the reaction W(CH3)6(g) + 6 H2O(g) → W(s) + 6 CO(g) + 15 H2(g)
functional: CCSD(T) with measured sublimation enthalpies
ΔH$_{rxn}$(298 K): 5.46 eV

pristine NiSi(010) in the Pnma setting with b as the smallest lattice parameter, Si atom (bonded to 2 H and 2 N, and to 2 Ni of the surface) of intact adsorbed SiH2(NEt2)2, adsorption density 0.44 nm⁻²
functional: RPBE ΔSCF on r²SCAN+rVV10 geometries
remark: not checked against measurements; the thin slab distorts; the surface is metastable, as it has a lower form
core-level Si 2p3/2 binding-energy shift (relative to Si bonded to 2 H and 2 N in gaseous SiH2(NEt2)2, after adding the adsorbate-free surface's work function): -0.44 eV

β-Si$_{3}$N$_{4}$(0001) bearing 6.0 NH$_{2}$ groups and 6.0 NH groups per nm², reaction N-Si(SiCl3)Cl2* + N2H4 → N-Si(SiCl3)Cl(NHNH2)* + HCl (co-reactant's ligand exchange; following N-H* + Si2Cl6 → N-Si(SiCl3)Cl2* + HCl; the grafted Si is bonded to one NH of the surface; SiCl3 = trichlorosilyl), 1.50 nm² surface cell
functional: ωB97M-V//r²SCAN+rVV10
remark: r2SCAN+rVV10 missed its lab check on barriers; a higher saddle may lie on the way
energy barrier measured from the adsorbed state: 0.88 eV
ΔE$_{TS}$ with reactants at infinite separation as reference: 0.12 eV
ΔE‡_rev (adsorbed products): 0.72 eV
overall activation energy, largest rise from any state to a later one, with desorption included: 1.07 eV

hydroxylated monoclinic ZrO2(-111), with 4.5 bridging OH per nm², surface Zr atom (bonded to 6 O, and to O of the adsorbate; 1.2 Å below the adsorbate-free surface's top heavy atom) beside intact adsorbed AlMe2(OiPr), coverage 0.75 per nm²
functional: r²SCAN ΔSCF on r²SCAN+rVV10 geometries
remark: its lab check passed, but had no case like this; a bond of the surface opens; less sure for a transition metal in a compound
Zr 3d5/2 binding energy shift relative to the substrate peak: 0.20 eV
initial-state component of the Zr 3d5/2 binding energy shift with respect to the substrate line: 0.14 eV
Zr 3d5/2 XPS shift due to final-state effects, measured from the substrate's own peak: 0.06 eV

layered hexagonal GaN co-doped with 6.25 cat% Zn and 2.08 cat% W, held flat, fully relaxed Ga$_{44}$Zn$_{3}$WN$_{48}$ supercell, one special quasi-random structure
functional: HSE06 on r²SCAN+rVV10 geometries
remark: this method missed its lab check
calculated band gap E$_{g}$ (counting any defect levels): 2.46 eV

wurtzite GaN, $\mathrm{H_{i}}$-$\mathrm{Mn_{Ga}}$ associate, charge 0, spin 5/2, about C3v symmetry, nucleus: Ga with 4 N at 1.93 to 2.00 Å, 2.73 Å from the atom with the most spin, mean of 3 alike
functional: DD-PBE0 on HSE06 geometries
C$_{Q}$(⁶⁹Ga): 11.8 MHz
Voronoi atomic spin population ρ: 0.006 electrons

gaseous SnCl2(NMe2), name: dichloro(dimethylamido)tin
functional: binary-encounter-Bethe (BEB) theory on G0W0 levels//ωB97X-D3(BJ)
remark: not checked against measurements
σ$_{ion}$ (total, electron impact, 10 eV): 0.247 Å²
σ$_{ion}$ (total, electron impact, 12 eV): 1.33 Å²
σ$_{ion}$ (total, electron impact, 15 eV): 4.08 Å²
σ$_{ion}$ (total, electron impact, 20 eV): 8.69 Å²
σ$_{ion}$ (total, electron impact, 30 eV): 14.8 Å²
σ$_{ion}$ (total, electron impact, 50 eV): 19.3 Å²

Al1 N1 (#186), ordered alloy formed by replacing 1 out of every 4 Al atoms with Y, WZ, Al$_{3}$YN$_{4}$ cell, P3m1, net charge 0, full Y (0001) planes, pure shear on the (10$\bar{1}$0)[$\bar{1}$2$\bar{1}$0] slip system, other σ$_{ij}$ relaxed
functional: r2SCAN
remark: the cell distorts with no load, and only one orientation of that was followed; a plane has slipped, so the cell is no longer wurtzite
volume strain ε$_{V}$ under 1.4% applied shear strain: 0.0 %
volume strain ε$_{V}$ under 3.5% applied shear strain: 0.0 %
volume strain ε$_{V}$ under 7% applied shear strain: 0.0 %
volume strain ε$_{V}$ under 10.5% applied shear strain: 0.0 %
volume strain ε$_{V}$ under 14% applied shear strain: -0.1 %
volume strain ε$_{V}$ under 17.5% applied shear strain: -0.3 %